Relaxed structures from a DFT study of an extra C atom in amorphous Ru72B28

They can include metastable forms, forms that only their symmetry keeps from distorting, and reference structures, such as a clean host or a free molecule. Many lattices were held, and may come from another functional. Learned potentials proposed many of the starting structures, and made any amorphous part.

A cell of the glass with one added C atom (30 B, 1 C and 78 Ru atoms), relaxed in r2SCAN:
109
Lattice="10.6971 -0.0235 -0.1203 -0.0223 11.1491 0.125 -0.1191 0.1238 10.6524" pbc="T T T"
B 2.285 7.947 0.114
B 1.872 1.844 0.185
Ru 0.779 9.474 0.263
Ru 8.107 3.868 0.499
B 7.673 9.081 0.517
Ru 7.507 1.476 0.822
B 2.761 0.419 0.91
B 4.489 5.924 0.912
Ru 6.175 7.629 0.965
Ru 1.251 3.668 1.06
Ru 10.144 5.405 1.127
B 7.777 5.996 1.145
Ru 5.634 3.134 1.321
B 5.021 9.359 1.307
Ru 9.237 10.653 1.251
Ru 5.019 0.369 1.516
Ru 8.861 7.817 1.742
Ru 0.765 0.969 1.808
Ru 3.259 2.356 1.845
Ru 3.638 7.692 1.755
Ru 1.032 7.312 1.924
Ru 9.809 3.079 2.23
C 0.256 9.119 2.152
Ru 3.13 5.044 2.344
Ru 6.993 9.819 2.366
Ru 5.869 5.396 2.537
Ru 2.182 10.016 2.461
B 6.04 1.674 2.931
Ru 8.551 5.527 3.148
Ru 8.322 0.927 3.243
Ru 7.369 3.377 3.446
Ru 4.552 9.413 3.452
B 10.475 1.216 3.557
Ru 0.499 4.943 3.621
Ru 10.405 10.209 3.605
B 2.135 6.348 3.701
Ru 6.806 7.572 3.656
B 8.687 8.659 3.706
B 5.918 11.106 3.714
Ru 1.556 2.514 3.841
Ru 4.755 3.296 3.812
Ru 3.682 0.701 3.928
Ru 10.399 7.437 4.055
Ru 4.303 6.793 4.255
Ru 2.209 8.33 4.37
B 1.816 10.656 4.52
Ru 9.736 2.816 4.713
Ru 7.706 10.081 4.865
Ru 2.805 4.592 4.987
Ru 6.221 1.516 5.102
Ru 6.167 5.292 5.109
B 7.898 6.489 5.134
B 3.105 2.439 5.319
B 4.157 8.699 5.391
Ru 9.6 5.397 5.538
Ru 0.537 0.747 5.694
B 9.656 10.294 5.682
B 4.219 1.125 5.941
Ru 5.373 10.316 5.878
Ru 1.143 6.426 6.02
Ru 7.684 3.465 6.084
B 4.273 5.537 6.096
Ru 8.787 8.135 6.072
Ru 8.506 0.899 6.226
Ru 0.606 9.014 6.167
Ru 1.036 3.369 6.412
Ru 6.019 7.757 6.376
Ru 2.822 10.35 6.399
Ru 4.848 3.315 6.644
B 9.677 3.589 6.811
Ru 3.43 7.415 6.894
Ru 7.812 5.936 7.35
Ru 2.748 1.635 7.374
B 6.963 2.146 7.505
Ru 7.226 9.857 7.568
Ru 2.686 4.962 7.711
B 6.643 4.154 7.776
Ru 9.962 10.376 7.819
Ru 5.337 0.768 7.861
Ru 10.266 1.745 7.902
Ru 5.274 5.766 7.934
Ru 10.529 7.561 8.089
B 8.371 7.995 8.083
Ru -0.093 5.089 8.159
B 1.838 6.816 8.209
Ru 4.673 9.345 8.183
B 3.776 3.234 8.528
Ru 1.962 9.013 8.532
B 3.146 10.952 8.592
Ru 8.537 3.549 8.684
Ru 8.009 0.887 8.942
Ru 6.525 7.692 9.055
Ru 1.457 3.224 9.153
Ru 1.26 0.505 9.367
Ru 5.894 3.027 9.362
Ru 8.702 6.275 9.744
Ru 3.907 7.238 9.708
Ru 9.005 8.992 9.818
Ru 3.709 1.556 9.914
B 9.868 11.042 9.905
B 10.194 4.288 10.031
B 5.819 1.095 10.191
Ru 1.427 6.074 10.193
Ru 6.051 10.198 10.174
Ru 3.628 4.351 10.409
Ru 6.042 5.468 10.419
B 10.429 7.497 10.409
Ru 9.868 1.998 10.466
Ru 3.313 9.956 10.609

A cell of the glass after its guest was taken out (30 B and 78 Ru atoms), relaxed in r2SCAN:
108
Lattice="10.6971 -0.0235 -0.1203 -0.0223 11.1491 0.125 -0.1191 0.1238 10.6524" pbc="T T T"
B 1.848 1.823 0.204
B 2.249 7.997 0.166
Ru 0.766 9.539 0.348
Ru 8.128 3.885 0.5
B 7.696 9.088 0.503
Ru 7.503 1.498 0.805
B 4.49 5.929 0.888
Ru 6.194 7.642 0.945
B 2.774 0.416 0.954
Ru 1.267 3.687 1.048
Ru 10.157 5.413 1.154
B 7.772 6.01 1.167
Ru 9.211 10.698 1.249
Ru 5.635 3.147 1.321
B 5.044 9.37 1.306
Ru 5.032 0.365 1.507
Ru 8.913 7.819 1.701
Ru 0.747 0.861 1.804
Ru 3.27 2.368 1.821
Ru 3.662 7.706 1.781
Ru 1.096 7.325 1.972
Ru 9.827 3.063 2.227
Ru 3.084 5.109 2.323
Ru 7.016 9.803 2.359
Ru 5.846 5.411 2.536
Ru 2.208 9.951 2.468
B 6.029 1.679 2.928
Ru 8.544 5.517 3.139
Ru 8.297 0.925 3.244
Ru 7.364 3.378 3.445
B 10.459 1.185 3.531
Ru 4.589 9.409 3.464
Ru 0.485 4.922 3.644
B 8.745 8.736 3.602
Ru 10.44 10.163 3.574
Ru 6.834 7.566 3.681
B 5.935 11.112 3.701
Ru 1.545 2.521 3.814
Ru 4.743 3.298 3.803
B 2.109 6.345 3.768
Ru 3.677 0.702 3.917
Ru 10.392 7.423 4.03
Ru 4.306 6.813 4.265
Ru 2.201 8.34 4.367
B 1.812 10.624 4.489
Ru 9.74 2.793 4.711
Ru 7.707 10.063 4.857
Ru 2.807 4.594 4.972
Ru 6.201 1.521 5.1
Ru 6.142 5.286 5.113
B 7.889 6.442 5.147
B 3.091 2.424 5.311
B 4.152 8.714 5.411
Ru 9.597 5.383 5.548
B 9.681 10.305 5.595
Ru 0.561 0.733 5.65
B 4.201 1.103 5.936
Ru 5.389 10.32 5.89
Ru 1.136 6.422 6.02
Ru 8.769 8.116 6.04
Ru 7.684 3.464 6.078
B 4.251 5.543 6.117
Ru 8.511 0.901 6.181
Ru 0.594 9.003 6.159
Ru 1.035 3.359 6.404
Ru 6.008 7.748 6.373
Ru 2.825 10.324 6.391
Ru 4.831 3.303 6.647
B 9.679 3.59 6.815
Ru 3.409 7.427 6.909
Ru 2.732 1.612 7.371
Ru 7.823 5.929 7.382
B 6.947 2.148 7.49
Ru 7.226 9.856 7.578
Ru 2.674 4.954 7.708
B 6.644 4.148 7.77
Ru 9.932 10.371 7.771
Ru 5.318 0.77 7.867
Ru 10.264 1.729 7.879
Ru 5.267 5.761 7.944
Ru 10.522 7.568 8.074
B 8.392 8.016 8.079
Ru -0.079 5.095 8.165
B 1.83 6.797 8.239
Ru 4.67 9.343 8.188
B 3.757 3.225 8.525
Ru 1.922 9.011 8.581
B 3.148 10.934 8.59
Ru 8.544 3.548 8.685
Ru 7.991 0.907 8.927
Ru 6.537 7.687 9.039
Ru 1.45 3.188 9.158
Ru 1.245 0.474 9.373
Ru 5.881 3.029 9.355
Ru 3.894 7.261 9.733
Ru 8.736 6.3 9.764
Ru 9.047 9.023 9.824
Ru 3.687 1.554 9.918
B 9.858 11.048 9.877
B 10.198 4.313 10.038
B 5.81 1.098 10.185
Ru 1.423 6.105 10.233
Ru 6.062 10.2 10.165
Ru 9.89 1.977 10.442
Ru 3.632 4.358 10.399
Ru 6.059 5.469 10.425
B 10.428 7.554 10.569
Ru 3.317 9.957 10.618

A cell of the glass with one added C atom (30 B, 1 C and 78 Ru atoms), relaxed in r2SCAN:
109
Lattice="10.6971 -0.0235 -0.1203 -0.0223 11.1491 0.125 -0.1191 0.1238 10.6524" pbc="T T T"
B 2.255 7.916 0.14
B 1.858 1.812 0.228
Ru 0.753 9.439 0.284
Ru 8.1 3.84 0.547
B 7.636 9.051 0.496
Ru 7.483 1.452 0.856
B 2.748 0.391 0.963
B 4.465 5.897 0.962
Ru 6.145 7.611 0.991
Ru 1.256 3.644 1.082
Ru 10.165 5.362 1.133
B 7.704 5.955 1.166
B 4.989 9.337 1.341
Ru 9.218 10.56 1.317
Ru 5.621 3.111 1.356
Ru 4.994 0.343 1.548
Ru 8.825 7.765 1.716
Ru 0.751 0.919 1.845
Ru 3.621 7.666 1.813
Ru 3.253 2.336 1.877
Ru 1.076 7.226 1.908
B 0.071 9.008 2.25
Ru 9.805 3.068 2.269
Ru 3.12 5.01 2.39
Ru 6.965 9.774 2.384
Ru 2.122 9.974 2.5
Ru 5.85 5.375 2.574
B 5.995 1.652 2.971
Ru 8.561 5.477 3.104
Ru 8.31 0.912 3.256
Ru 7.351 3.348 3.478
Ru 4.519 9.395 3.487
B 10.466 1.237 3.586
B 8.681 8.759 3.618
Ru 0.498 4.927 3.673
B 2.128 6.321 3.741
Ru 10.366 10.261 3.721
B 5.893 11.074 3.729
Ru 6.844 7.513 3.758
Ru 1.543 2.503 3.863
Ru 4.751 3.282 3.857
Ru 3.652 0.677 3.962
Ru 10.364 7.47 3.996
Ru 4.297 6.774 4.293
Ru 2.179 8.306 4.378
B 1.777 10.631 4.557
Ru 9.716 2.796 4.751
Ru 7.664 10.085 4.89
Ru 2.804 4.569 5.025
Ru 6.215 1.471 5.129
C 7.895 6.337 5.089
Ru 6.169 5.299 5.176
B 3.089 2.416 5.353
B 4.118 8.677 5.425
Ru 9.542 5.372 5.526
Ru 0.528 0.76 5.759
B 9.593 10.27 5.758
Ru 5.324 10.299 5.92
B 4.194 1.099 5.973
Ru 1.099 6.419 5.997
Ru 8.659 8.002 5.952
Ru 7.652 3.424 6.121
B 4.25 5.533 6.153
Ru 0.531 8.993 6.172
Ru 8.484 0.877 6.277
Ru 1.027 3.349 6.439
Ru 5.956 7.764 6.435
Ru 2.772 10.294 6.435
Ru 4.824 3.288 6.681
B 9.64 3.573 6.825
Ru 3.379 7.401 6.927
Ru 2.724 1.591 7.408
Ru 7.814 5.93 7.426
B 6.922 2.124 7.551
Ru 7.216 9.852 7.577
Ru 2.653 4.949 7.743
B 6.616 4.146 7.802
Ru 5.304 0.75 7.902
Ru 10.241 1.745 7.946
Ru 9.967 10.378 7.874
Ru 10.588 5.017 8.036
Ru 5.245 5.755 7.985
Ru 10.416 7.498 8.021
B 8.323 8.03 8.034
B 1.742 6.791 8.168
Ru 4.631 9.322 8.22
B 3.743 3.214 8.559
Ru 1.883 8.96 8.569
B 3.095 10.902 8.628
Ru 8.503 3.533 8.723
Ru 7.992 0.863 8.979
Ru 6.516 7.684 9.099
Ru 1.443 3.192 9.187
Ru 1.23 0.483 9.413
Ru 5.851 3.014 9.388
Ru 8.672 6.239 9.8
Ru 3.913 7.214 9.786
Ru 8.991 8.959 9.814
Ru 3.681 1.526 9.947
B 10.198 4.247 10.04
B 9.835 11.018 9.983
B 5.796 1.082 10.226
Ru 1.395 6.068 10.155
Ru 5.998 10.182 10.21
B 10.419 7.482 10.416
Ru 9.837 1.974 10.524
Ru 3.595 4.321 10.454
Ru 6.007 5.434 10.463
Ru 3.267 9.92 10.647

A cell of the glass after its guest was taken out (30 B and 78 Ru atoms), relaxed in r2SCAN:
108
Lattice="10.6971 -0.0235 -0.1203 -0.0223 11.1491 0.125 -0.1191 0.1238 10.6524" pbc="T T T"
B 2.269 7.916 0.151
B 1.852 1.81 0.257
Ru 0.752 9.425 0.279
Ru 8.099 3.838 0.547
B 7.64 9.065 0.5
Ru 7.483 1.447 0.859
B 2.73 0.383 0.971
B 4.488 5.898 0.957
Ru 6.155 7.619 0.978
Ru 1.266 3.667 1.075
Ru 10.166 5.365 1.154
B 7.705 5.951 1.172
B 4.993 9.341 1.338
Ru 9.222 10.569 1.312
Ru 5.618 3.118 1.369
Ru 4.969 0.351 1.547
Ru 8.82 7.759 1.724
Ru 3.631 7.661 1.801
Ru 0.737 0.916 1.873
Ru 3.251 2.341 1.893
Ru 1.078 7.227 1.922
B 0.066 9.01 2.245
Ru 9.822 3.066 2.269
Ru 3.167 4.996 2.397
Ru 6.959 9.812 2.368
Ru 2.11 9.956 2.505
Ru 5.91 5.404 2.588
B 5.909 1.692 2.998
Ru 8.583 5.507 3.152
Ru 8.316 0.923 3.265
Ru 7.372 3.358 3.452
Ru 4.524 9.389 3.481
B 10.459 1.223 3.62
Ru 0.48 4.926 3.709
B 2.148 6.294 3.728
B 8.654 8.735 3.654
Ru 10.344 10.243 3.73
B 5.861 11.097 3.718
Ru 6.873 7.547 3.793
Ru 1.544 2.516 3.882
Ru 4.796 3.369 3.907
Ru 3.637 0.673 3.971
Ru 10.341 7.461 4.004
Ru 4.354 6.748 4.302
Ru 2.192 8.264 4.384
B 1.756 10.591 4.561
Ru 9.726 2.813 4.748
Ru 7.624 10.099 4.87
Ru 6.218 1.469 5.124
Ru 2.785 4.58 5.055
Ru 6.355 5.32 5.112
B 3.1 2.423 5.357
B 4.113 8.652 5.419
Ru 9.344 5.546 5.543
Ru 0.52 0.742 5.759
B 9.543 10.197 5.78
Ru 8.627 8.04 5.932
Ru 5.296 10.29 5.917
B 4.19 1.092 5.978
Ru 1.052 6.371 5.983
Ru 7.661 3.455 6.117
B 4.38 5.47 6.062
Ru 0.531 8.969 6.162
Ru 8.49 0.874 6.268
Ru 1.019 3.338 6.429
Ru 5.985 7.735 6.375
Ru 2.756 10.289 6.439
Ru 4.842 3.286 6.696
B 9.642 3.638 6.792
Ru 3.388 7.343 6.907
Ru 2.729 1.591 7.419
B 6.929 2.12 7.539
Ru 7.829 5.933 7.47
Ru 7.191 9.875 7.564
Ru 2.657 4.918 7.736
B 6.628 4.148 7.827
Ru 5.311 0.738 7.92
Ru 10.255 1.741 7.93
Ru 5.248 5.763 7.947
Ru 9.966 10.368 7.867
Ru 10.372 7.458 7.992
B 8.314 8.075 8.015
B 1.725 6.765 8.141
Ru -0.1 5.027 8.157
Ru 4.613 9.31 8.216
B 3.754 3.211 8.567
Ru 1.868 8.911 8.564
B 3.074 10.881 8.621
Ru 8.517 3.518 8.722
Ru 7.992 0.862 8.973
Ru 6.518 7.687 9.081
Ru 1.442 3.19 9.207
Ru 1.233 0.486 9.425
Ru 5.859 3.011 9.401
Ru 8.674 6.243 9.83
Ru 3.924 7.194 9.754
Ru 8.98 8.96 9.807
Ru 3.679 1.535 9.955
B 10.189 4.259 10.039
B 9.842 11.011 9.975
B 5.788 1.081 10.236
Ru 1.398 6.099 10.155
Ru 5.994 10.189 10.203
Ru 3.597 4.326 10.45
Ru 6.015 5.448 10.434
B 10.41 7.49 10.415
Ru 9.851 1.966 10.517
Ru 3.264 9.918 10.634

A cell of the glass with one added C atom (30 B, 1 C and 78 Ru atoms), relaxed in r2SCAN:
109
Lattice="10.8599 0.0124 0.0647 0.0137 10.7329 0.0556 0.0645 0.054 10.8724" pbc="T T T"
Ru 2.857 6.623 0.124
B 3.396 0.624 0.178
B 1.877 10.327 0.153
Ru 10.72 10.351 0.308
Ru 6.485 2.723 0.447
Ru 4.934 4.95 0.45
Ru 10.341 2.509 0.566
Ru 0.35 7.715 0.718
Ru 3.695 2.615 0.8
B 1.521 3.165 0.78
Ru 8.497 4.329 1.042
Ru 0.362 4.961 0.975
Ru 6.931 6.553 1.291
B 8.396 2.2 1.566
B 3.579 8.076 1.658
Ru 5.747 8.868 1.718
B 3.231 5.095 1.798
Ru 1.497 1.283 1.924
B 6.408 4.509 1.882
Ru 6.931 0.542 1.991
Ru 9.159 9.045 2.046
Ru 4.147 0.294 2.207
Ru 1.996 9.348 2.19
Ru 9.714 0.783 2.431
B 5.383 2.012 2.356
Ru 9.382 6.356 2.486
Ru 1.926 6.647 2.589
Ru 4.622 6.601 2.687
Ru 1.923 3.815 2.825
B 0.235 8.216 2.783
Ru 4.592 3.882 3.02
B 7.547 5.351 3.001
Ru 9.953 3.495 3.118
B 0.303 5.301 3.13
B 3.223 2.073 3.173
B 3.933 8.822 3.274
Ru 7.178 3.09 3.448
B 0.307 1.591 3.733
Ru 7.12 7.556 3.694
B 7.15 0.99 4.027
B 9.189 8.025 3.994
Ru 5.737 9.901 4.084
Ru 10.886 9.782 4.232
Ru 2.289 0.326 4.267
Ru 8.306 9.967 4.342
Ru 0.035 6.99 4.537
Ru 4.998 1.649 4.618
Ru 5.974 5.328 4.605
Ru 2.349 8.301 4.645
Ru 3.238 5.482 4.72
Ru 9.197 1.642 4.944
Ru 8.637 5.286 4.853
Ru 0.626 4.441 5.083
Ru 4.828 7.674 5.067
Ru 2.706 2.885 5.164
B 6.189 3.234 5.401
B 7.975 3.287 5.481
B 1.735 6.489 5.778
Ru 0.586 1.537 6.025
Ru 7.058 0.742 6.093
Ru 4.216 10.101 6.15
Ru 8.765 7.494 6.237
B 2.866 0.972 6.292
Ru 6.737 8.956 6.335
B 10.263 5.749 6.369
B 4.58 5.967 6.437
Ru 1.483 9.815 6.464
Ru 9.73 9.92 6.544
Ru 4.622 3.857 6.631
B 1.027 3.373 6.835
Ru 9.53 3.712 6.838
Ru 6.79 5.729 6.993
Ru 3.131 7.809 7.148
Ru 0.392 7.441 7.188
B 5.416 7.402 7.22
Ru 2.13 5.167 7.397
Ru 6.993 3.128 7.484
Ru 9.069 1.355 7.69
Ru 2.748 2.485 7.843
Ru 5.2 1.141 7.853
Ru 9.187 5.91 8.242
Ru 5.107 9.248 8.395
Ru 7.434 10.247 8.54
Ru 2.912 10.618 8.452
Ru 0.292 10.77 8.497
Ru 4.458 5.769 8.645
Ru 7.314 7.635 8.611
Ru 0.373 3.501 8.802
B 2.479 6.688 8.841
Ru 9.61 8.679 8.848
B 6.887 1.77 9.188
Ru 4.984 3.342 9.273
B 3.591 7.98 9.29
Ru 8.691 3.319 9.368
Ru 1.463 8.627 9.401
Ru 0.625 6.055 9.488
B 3.86 1.578 9.568
B 10.244 1.565 9.609
Ru 6.978 5.232 9.648
Ru 2.538 4.248 9.971
Ru 1.702 1.616 10.085
B 9.9 4.781 10.22
Ru 5.705 0.317 10.398
Ru 5.498 7.432 10.396
Ru 8.348 0.931 10.551
Ru 9.026 6.762 10.631
Ru 7.548 9.083 10.805
C 9.594 8.732 10.908
Ru 3.72 9.356 10.869

A cell of the glass with one added C atom (30 B, 1 C and 78 Ru atoms), relaxed in r2SCAN:
109
Lattice="10.8599 0.0124 0.0647 0.0137 10.7329 0.0556 0.0645 0.054 10.8724" pbc="T T T"
B 3.556 0.652 0.046
Ru 2.904 6.619 0.146
Ru 0.016 10.36 0.132
Ru 6.542 2.722 0.459
Ru 4.963 4.931 0.454
B 2.019 10.599 0.48
Ru 10.352 2.56 0.564
Ru 0.394 7.74 0.592
Ru 3.734 2.627 0.789
B 1.546 3.212 0.797
Ru 0.338 4.994 1.015
Ru 8.522 4.36 1.1
Ru 6.927 6.591 1.395
B 8.41 2.207 1.566
Ru 5.511 8.904 1.644
B 3.398 8.054 1.676
B 3.199 5.097 1.758
Ru 9.371 9.095 1.783
B 6.41 4.511 1.917
Ru 6.894 0.516 1.985
Ru 1.48 1.395 2.005
Ru 4.1 0.293 2.179
Ru 1.884 9.377 2.203
Ru 9.724 0.744 2.366
B 5.374 1.993 2.351
B 7.456 8.659 2.45
Ru 9.373 6.508 2.473
Ru 4.52 6.566 2.637
Ru 1.817 6.67 2.588
B 0.197 8.157 2.743
Ru 1.908 3.913 2.878
Ru 4.561 3.867 3.023
B 7.569 5.354 3.029
Ru 10.012 3.413 3.147
B 3.21 2.114 3.204
B 0.154 5.318 3.181
B 3.907 8.861 3.261
Ru 7.182 3.045 3.433
B 0.276 1.486 3.793
Ru 8.362 9.893 4.044
B 7.156 0.929 4.074
Ru 7.306 7.393 4.105
Ru 0.094 9.805 4.121
Ru 5.761 9.868 4.063
Ru 2.339 0.36 4.31
Ru 5.012 1.595 4.611
Ru 5.928 5.276 4.616
Ru 3.19 5.511 4.735
Ru 10.843 7.097 4.656
Ru 2.361 8.335 4.656
Ru 8.693 5.19 4.79
Ru 9.18 1.573 4.945
Ru 4.84 7.642 5.02
Ru 0.643 4.493 5.106
Ru 2.712 2.903 5.183
C 9.595 8.718 5.157
B 6.186 3.215 5.395
B 7.977 3.229 5.465
B 1.609 6.504 5.788
Ru 0.578 1.511 6.016
Ru 7.107 0.644 6.129
Ru 4.192 10.027 6.131
B 2.927 0.973 6.315
Ru 8.727 7.315 6.338
Ru 6.756 8.894 6.319
B 10.263 5.721 6.4
B 4.632 5.935 6.429
Ru 1.537 9.819 6.522
Ru 4.632 3.832 6.653
B 0.98 3.35 6.841
Ru 9.535 3.671 6.83
Ru 9.595 9.787 6.816
Ru 6.798 5.698 7.061
Ru 3.219 7.696 7.104
B 5.452 7.377 7.232
Ru 0.292 7.438 7.29
Ru 2.139 5.13 7.405
Ru 7.007 3.083 7.468
Ru 9.081 1.363 7.706
Ru 5.217 1.138 7.78
Ru 2.741 2.49 7.832
Ru 9.266 5.759 8.315
Ru 0.343 0.091 8.441
Ru 5.179 9.222 8.388
Ru 2.978 10.632 8.463
Ru 7.545 10.185 8.592
Ru 4.5 5.742 8.673
Ru 7.522 7.611 8.681
Ru 0.375 3.541 8.826
B 2.523 6.658 8.843
B 6.973 1.678 9.152
Ru 5.055 3.334 9.269
B 3.658 7.954 9.253
Ru 1.522 8.645 9.323
Ru 9.74 8.874 9.268
Ru 8.681 3.287 9.413
B 3.916 1.623 9.5
Ru 0.65 6.077 9.51
B 10.291 1.597 9.631
Ru 7.027 5.274 9.752
Ru 2.569 4.263 9.966
Ru 1.773 1.673 10.102
B 9.878 4.79 10.272
Ru 5.76 0.307 10.379
Ru 5.531 7.443 10.389
Ru 8.44 0.851 10.604
Ru 9.092 6.839 10.719
Ru 3.671 9.365 10.838
Ru 7.601 9.039 10.874

A cell of the glass after its guest was taken out (30 B and 78 Ru atoms), relaxed in r2SCAN:
108
Lattice="10.8599 0.0124 0.0647 0.0137 10.7329 0.0556 0.0645 0.054 10.8724" pbc="T T T"
B 3.527 0.648 0.05
Ru 2.911 6.621 0.154
Ru 10.834 10.356 0.171
Ru 4.963 4.936 0.447
B 1.979 10.575 0.441
Ru 6.538 2.719 0.492
Ru 10.352 2.554 0.564
Ru 0.389 7.744 0.607
Ru 3.729 2.624 0.778
B 1.544 3.223 0.792
Ru 0.328 4.996 1.022
Ru 8.542 4.357 1.116
Ru 6.927 6.587 1.392
B 8.421 2.191 1.584
B 3.359 8.07 1.707
Ru 5.505 8.873 1.661
B 3.189 5.098 1.754
Ru 9.395 9.095 1.826
B 6.421 4.515 1.916
Ru 6.912 0.48 2
Ru 1.492 1.404 1.986
Ru 4.11 0.287 2.178
Ru 1.855 9.393 2.211
Ru 9.749 0.729 2.374
B 5.388 1.979 2.354
Ru 9.368 6.536 2.47
B 7.464 8.69 2.459
Ru 4.489 6.564 2.628
Ru 1.762 6.674 2.576
Ru 1.912 3.921 2.882
B 0.176 8.194 2.859
Ru 4.569 3.867 3.015
B 7.585 5.354 3.028
Ru 10.052 3.373 3.149
B 3.213 2.116 3.193
B 0.106 5.316 3.201
B 3.9 8.9 3.287
Ru 7.198 3.045 3.429
B 0.312 1.421 3.796
B 7.247 0.907 4.038
Ru 7.324 7.401 4.105
Ru 5.763 9.869 4.075
Ru 8.387 9.889 4.105
Ru 2.318 0.35 4.291
Ru 0.051 9.808 4.26
Ru 5.026 1.609 4.607
Ru 5.943 5.289 4.603
Ru 3.209 5.511 4.742
Ru 10.784 7.083 4.7
Ru 2.334 8.323 4.656
Ru 8.713 5.192 4.795
Ru 9.217 1.542 4.961
Ru 4.842 7.651 5.015
Ru 0.67 4.499 5.111
Ru 2.746 2.896 5.174
B 6.208 3.227 5.383
B 8 3.206 5.457
B 1.595 6.504 5.757
Ru 0.624 1.532 6.03
Ru 7.102 0.622 6.093
Ru 4.193 10.039 6.142
B 2.915 0.972 6.314
Ru 8.735 7.371 6.326
Ru 6.775 8.885 6.319
B 10.237 5.706 6.403
B 4.621 5.95 6.433
Ru 1.526 9.802 6.511
Ru 4.662 3.848 6.649
Ru 9.625 9.749 6.603
B 1.008 3.375 6.842
Ru 9.566 3.625 6.817
Ru 6.796 5.704 7.055
Ru 3.224 7.706 7.107
B 5.454 7.386 7.236
Ru 0.267 7.455 7.28
Ru 2.14 5.159 7.407
Ru 7.026 3.066 7.454
Ru 9.08 1.289 7.686
Ru 5.226 1.133 7.785
Ru 2.757 2.509 7.833
Ru 9.251 5.766 8.285
Ru 0.31 0.081 8.411
Ru 5.159 9.23 8.391
Ru 2.967 10.647 8.468
Ru 7.515 10.184 8.597
Ru 4.494 5.75 8.678
Ru 7.505 7.613 8.692
Ru 0.375 3.56 8.82
B 2.515 6.671 8.855
B 6.957 1.691 9.162
Ru 9.721 8.874 9.21
Ru 5.069 3.337 9.269
B 3.65 7.96 9.265
Ru 1.512 8.651 9.322
Ru 8.695 3.276 9.387
B 3.914 1.627 9.505
Ru 0.638 6.085 9.51
B 10.289 1.597 9.615
Ru 7.034 5.27 9.763
Ru 2.571 4.265 9.96
Ru 1.751 1.673 10.096
B 9.863 4.793 10.263
Ru 5.76 0.307 10.383
Ru 5.53 7.447 10.392
Ru 8.424 0.875 10.591
Ru 9.095 6.845 10.707
Ru 7.608 9.048 10.886
Ru 3.66 9.365 10.853

A cell of the glass with one added C atom (30 B, 1 C and 78 Ru atoms), relaxed in r2SCAN:
109
Lattice="11.254 -0.0861 0.1112 -0.0839 10.5414 -0.0226 0.1088 -0.0216 10.7288" pbc="T T T"
B 5.719 7.3 0.128
Ru 7.856 7.327 0.126
Ru 6.968 3.358 0.188
Ru 10.75 6.711 0.172
Ru 2.885 3.499 0.252
Ru 6.042 9.489 0.33
Ru 4.92 1.353 0.447
Ru 2.155 0.834 0.899
B 10.463 2.207 0.949
B 2.557 7.64 0.917
B 8.076 5.22 1.053
Ru 0.85 8.972 1.144
B 8.686 2.543 1.208
Ru 1.591 5.673 1.424
B 7.933 9.963 1.466
Ru 6.138 5.927 1.716
Ru 4.425 7.833 1.784
Ru 9.483 8.569 1.768
Ru 7.143 1.243 1.913
Ru 10.093 4.741 1.879
Ru 0.87 3.033 2.009
Ru 4.966 3.578 2.052
Ru 11.004 0.411 2.162
B 2.84 4.109 2.348
B 10.824 6.763 2.256
Ru 4.173 10.248 2.393
Ru 6.85 8.556 2.726
B 5.22 1.585 2.75
Ru 7.583 3.943 2.789
Ru 8.449 6.474 2.848
Ru 3.094 2 3.06
Ru 9.653 2.383 3.088
Ru 2.167 7.719 3.103
Ru 1.723 10.243 3.211
Ru 3.863 5.741 3.317
Ru 8.781 10.375 3.541
Ru 11.076 8.449 3.71
B 0.031 3.742 3.847
B 5.707 4.654 3.809
Ru 0.334 5.925 3.883
Ru 6.117 0.166 4.275
Ru 4.309 8.278 4.33
Ru 0.522 1.659 4.409
Ru 6.347 6.6 4.403
Ru 2.132 3.973 4.458
Ru 5.221 2.726 4.602
Ru 9.455 4.583 4.594
Ru 7.727 2.045 4.68
Ru 8.734 8.033 4.945
B 6.688 8.767 4.868
Ru 3.662 0.3 4.985
C 2.417 1.98 4.987
B 9.68 1.172 5.138
Ru 2.35 6.46 5.42
Ru 1.772 8.939 5.446
B 8.083 6.133 5.535
Ru 7.091 4.271 5.739
Ru 10.591 9.871 5.709
Ru 4.541 5.082 5.865
Ru 7.872 10.319 6.047
Ru 0.245 4.512 6.224
Ru 10.979 7.132 6.276
B 10.93 1.333 6.519
B 4.215 7.491 6.47
Ru 5.423 9.254 6.548
Ru 3.499 2.555 6.598
B 2.48 4.64 6.576
Ru 1.673 0.636 6.674
Ru 5.981 1.452 6.73
Ru 9.374 2.745 6.685
B 5.493 3.525 6.992
B 8.353 7.345 6.964
Ru 6.287 6.699 7.107
B 9.294 8.894 7.05
B 4.021 0.454 7.16
Ru 9.119 5.287 7.221
B 1.534 7.523 7.296
B 7.819 1.29 7.734
Ru 3.213 6.322 7.95
Ru 3.039 9.119 7.872
Ru 0.445 9.235 7.917
B 5.025 5.032 7.992
Ru 9.63 0.368 8.139
Ru 0.319 2.265 8.257
Ru 7.422 3.314 8.291
Ru 0.42 5.896 8.38
Ru 7.427 8.938 8.378
Ru 2.274 3.825 8.475
B 10.43 3.934 8.471
B 7.818 6.64 8.646
Ru 9.701 7.568 8.749
Ru 5.216 0.009 8.905
Ru 2.831 1.199 8.951
Ru 4.859 2.98 8.97
Ru 5.085 7.977 8.989
Ru 6.314 5.454 9.58
Ru 1.783 7.674 9.742
Ru 7.329 0.999 9.876
Ru 9.479 2.383 9.862
Ru 9.084 5.034 9.894
B 1.962 5.476 9.917
B 11.078 8.722 10.109
Ru 11.342 0.337 10.217
B 1.386 2.198 10.265
Ru 8.948 9.66 10.318
Ru 0.336 4.035 10.357
Ru 3.929 6.086 10.602
Ru 3.562 9.527 10.65
B 4.997 4.197 10.766
